Computed values

compound	symmetry	system	theory	remark	result
Pd4Bi3	I4/mmm	(101) surface, 3.5 Å thick film	HSE	doubtful	electronic DOS in a window of about ±0.2 eV centered on the Fermi energy 0.360 states/eV per atom
Ba6Pt2PdAu	R3	nickel atom occupying a platinum lattice site (site 1 of 2), site fraction 1/6	r²SCAN+rVV10	-	substitution energy 2.34 eV
GeSiCSn	Pmm2	(010) surface, 16.9 Å thick film	r²SCAN+D3(BJ)	doubtful	electronic DOS in a window of about ±0.2 eV centered on the Fermi energy 0.234 states/eV per atom
CaCrF5	C2/c	-	HSE	-	theoretical VBM–CBM gap 4.63 eV
Zr5NbC5	C2/m	-	GGA-PBEsol	-	electronic DOS in a window of about ±0.4 eV centered on the Fermi energy 0.333 states/eV per atom
Pt4CuAl3	Fmmm	(100) surface, 4.0 Å thick film	GGA-PBEsol	-	E_vac − E_F 4.88 eV
Ga3N2P	P3m1	silicon atom occupying a gallium lattice site (next to 1 N), site fraction 1/12	GGA-PBEsol	-	electronic DOS in a window of about ±0.4 eV centered on the Fermi energy 0.121 states/eV per atom
LaGa4Al	Cmcm	-	SG4	doubtful: it includes the strain energy of another functional's geometry	heat of formation -0.38 eV per atom
SrLaIr	P3m1	-	r²SCAN	-	electronic DOS in a window of about ±0.4 eV centered on the Fermi energy 0.509 states/eV per atom
FeSi-type RuSi	P213	platinum atom occupying a silicon lattice site, site fraction 1/16	HSEsol	-	theoretical HOMO-LUMO energy gap ΔE_HL 0.187 eV
La2Ru3CoGa4	P-4m2	neutral interstitial lanthanum, 30-atom cell, chemical potentials of the pure elements	HSE	doubtful: it includes the strain energy of another functional's geometry	defect formation enthalpy ΔH_f 1.05 eV
IrRhCuSi	F-43m	manganese atom occupying a copper lattice site, site fraction 1/8	HSEsol	-	electronic DOS in a window of about ±0.4 eV centered on the Fermi energy 0.222 states/eV per atom; spin polarization near E_F 0.34 %; total magnetization of the cell 4.701 μ_B; largest atomic spin magnetic moment 4.079 μ_B
MnAg3S4	I-42m	(100) surface, 14.0 Å film	r²SCAN	-	electronic DOS in a window of about ±0.2 eV centered on the Fermi energy 0.339 states/eV per atom; spin polarization near E_F 77.48 %; largest atomic spin magnetic moment 2.892 μ_B
Rb2K2ZnP2	R3m	-	GGA-PBEsol	-	theoretical VBM–CBM gap 0.87 eV
Zn2SiO4-V	Imma	Mg substituting for Zn (site 3 of 3), 1 in 8	GGA-PBEsol	-	substitution energy -2.98 eV
MnZnSnSe4	Imma	neutral Zn vacancy, 28-atom cell	PBEsol+DMFT	-	max. long-lived d moment (PM state) 4.373 μ_B; maximum short-time (τ = 0) d-shell moment 4.432 μ_B